{"compound": "F on O's site in amorphous InGaZnO4 (cooled at 270 K/ps)", "system": "charge +1, as a fluoride ion, with F bonded to Zn at 1.98 Å, Zn at 2.09 Å, In at 2.36 Å, Zn at 2.45 Å", "method": "r²SCAN", "remark": "a learned potential made the glass", "wavenumber of the highest harmonic normal mode of the defect in a frozen host [cm-1]": 369, "Bader charge q_Bader of that F [e]": -0.79}
{"compound": "alpha-quartz SiO2", "space_group": "#154", "system": "N–C complex (N_O–C_Si), charge -1, C1 symmetry, local vibrational mode: the 2nd highest of 4, in a phonon gap", "method": "r²SCAN", "remark": "its lab check passed, but had no case like this; the structure may be metastable in r2SCAN", "harmonic vibrational frequency [cm-1]": 1003, "harmonic vibrational frequency with the defect's ¹⁴N replaced by ¹⁵N [cm-1]": 998, "harmonic frequency with ¹³C substituted for ¹²C at the defect C atom [cm-1]": 989, "harmonic wavenumber for ²⁸Si → ³⁰Si substitution at a site 1.63 Å from the N atom of the defect [cm-1]": 997}